Computed values

r²SCAN run on Ni substituting for Al at the Σ3 (112)[11̄0] symmetric tilt grain boundary in L1_2 Al₃Sc, substituting on the most open Al site, one solute atom per 1.64 nm² (remark: not checked against measurements) finished: segregation energy from a substitutional site in bulk Al3Sc (negative if bound) = 0.36 eV
r²SCAN run on Mn substituting for Al at the coincidence interface of Al3Sc(111) with Ti-terminated TiN(111), substituting for Al 3.6 Å from the interface plane, one solute atom per 0.87 nm², matched at 1:4 surface cells, rotated by 0°, TiN strained by -3.4% and -3.4% (remark: not checked against measurements; an idealized interface, with no sites tried inside the TiN) finished: segregation energy from a substitutional site in bulk Al3Sc (negative if bound) = 0.10 eV